Calculated properties

When hexagonal LiCaP in No. 194 is calculated with HSE06, the formation energy per atom is -1.1 eV atom⁻¹.
When rhombohedral NaTlS<sub>2</sub> in No. 160 is calculated with LAK (remark: doubtful: it includes the strain energy of another functional's geometry), the formation energy per atom is -0.6 eV atom⁻¹.
We ran LDA on trigonal NaInSiF<sub>6</sub> in No. 149 (remark: doubtful: it includes the strain energy of another functional's geometry) and found that its formation energy per atom is -2.9 eV atom⁻¹.
When rhombohedral RbRhF<sub>6</sub> in No. 166 is calculated with r2SCAN (remark: doubtful: two programs disagree under PBEsol), the formation energy per atom is -2.1 eV atom⁻¹.
When orthorhombic SrRh<sub>2</sub>B<sub>2</sub> in No. 70 is calculated with HSE06 (remark: doubtful: it includes the strain energy of another functional's geometry), the formation energy per atom is -0.7 eV atom⁻¹.
We ran MACE-MPA-0 (machine-learned potential) on triclinic ScZn<sub>2</sub>SbS<sub>5</sub>O in No. 1 and found that its formation energy per atom is -0.9 eV atom⁻¹.
We ran PET-OMAD-S (machine-learned potential) on CaZnSi2 in R-3m and found that its formation energy per atom is -0.2 eV atom⁻¹.
When cubic ScAlF<sub>6</sub> in No. 225 is calculated with RPA@r2SCAN, the formation energy per atom is -4.0 eV atom⁻¹.
When Ta2NbMoS8 in Pmm2 is calculated with r2SCAN+D3(BJ), the formation energy per atom is -1.2 eV atom⁻¹.
We ran r2SCAN on rhombohedral Zn<sub>6</sub>HgSe<sub>3</sub>Te<sub>4</sub> in No. 160 and found that its formation energy per atom is -0.6 eV atom⁻¹.
We ran PBEsol on orthorhombic Pt<sub>2</sub>CuAl in No. 47 and found that its formation energy per atom is -0.7 eV atom⁻¹.
When monoclinic SrNbP<sub>2</sub>O<sub>8</sub> in No. 12 is calculated with PBEsol, the formation energy per atom is -2.6 eV atom⁻¹.
We ran r2SCAN on rhombohedral ordered Zn<sub>0.2</sub>Hg<sub>0.8</sub>Te in No. 160 and found that its formation energy per atom is -0.3 eV atom⁻¹.
When InAl2NSb2 in Imm2 is calculated with HSE06 (remark: doubtful: it includes the strain energy of another functional's geometry), the formation energy per atom is -0.3 eV atom⁻¹.
When monoclinic CaMgScWO<sub>6</sub> in No. 8 is calculated with HSE06, the formation energy per atom is -2.7 eV atom⁻¹.
When Co2IrSi3 in P4/mmm is calculated with LDA, the formation energy per atom is -0.5 eV atom⁻¹.